tetragonal barium titanate, Rh dopant on a Ba site (Rh_Ba)
functional: r2SCAN meta-GGA
remark: the perfect host is probably unstable at 0 K
net atomic charge of Rh from Bader analysis, defect charge state +3: 1.64 e
net atomic charge of Rh from Bader analysis, defect charge state +2: 1.55 e
net atomic charge of Rh from Bader analysis, defect charge state +1: 1.29 e
net atomic charge of Rh from Bader analysis, defect charge state 0: 0.94 e
net atomic charge of Rh from Bader analysis, defect charge state -1: 0.60 e

CuAu-ordered Ga0.5Al0.5As, Rh dopant on an Al site (Rh_Al), ordered phase of the alloy
functional: r2SCAN meta-GGA
remark: this charge state isn't settled
net atomic charge of Rh from Bader analysis, defect charge state 0: -0.03 e

ordered ZnSe0.25S0.75 (space group No. 215), Rh dopant on a Zn site (Rh_Zn), ordered phase of the alloy
functional: r2SCAN meta-GGA
remark: this charge state isn't settled
net atomic charge of Rh from Bader analysis, defect charge state +1: 0.57 e